Computed values

Formula  Symmetry  Method  Hole effective mass (harmonic mean over directions) [m_e]
LaAlTa2O8  Cmmm  DFT-r2SCAN  2.823